Computed values

Formula & Space group & Method & Depairing current density without defects [MA/cm²] \\
\hline
SnSb$_3$ (tin antimonide) & R-3m & derived from Eliashberg theory (on r²SCAN's linear response, with PBEsol's spin-orbit correction) & 0.77 \\
intermetallic CaAu$_{10}$Al$_2$ & Fmmm & derived from Eliashberg theory (on r²SCAN's linear response, with PBEsol's spin-orbit correction) & 7.3 \\
TaMo2 & Fd-3m & derived from Eliashberg theory (on r²SCAN's linear response, with PBEsol's spin-orbit correction) & 161.8 \\
Hf2SiAs3 & P-4m2 & derived from Eliashberg theory (on r²SCAN's linear response, with PBEsol's spin-orbit correction) & 1.43 \\
intermetallic Mg$_2$HfZr$_2$ & I4/mmm & derived from Eliashberg theory (on r²SCAN's linear response, with PBEsol's spin-orbit correction) & 0.00 \\
HfZr$_2$N (hafnium zirconium nitride) & Cmc2$_1$ & derived from Eliashberg theory (on r²SCAN's linear response, with PBEsol's spin-orbit correction) & 0.00 \\
epsilon-TaN & P-62m & derived from Eliashberg theory (on r²SCAN's linear response, with PBEsol's spin-orbit correction) & 0.00 \\
Ti$_3$OsB$_4$ (titanium osmium boride) & Pmmm & derived from Eliashberg theory (on r²SCAN's linear response, with PBEsol's spin-orbit correction) & 0.00 \\
Hf$_2$B$_3$ (hafnium boride) & Cmcm & derived from Eliashberg theory (on r²SCAN's linear response, with PBEsol's spin-orbit correction) & 0.00 \\
ScHf$_2$N$_3$ (scandium hafnium nitride) & P-3m1 & derived from Eliashberg theory (on r²SCAN's linear response, with PBEsol's spin-orbit correction) & 44 \\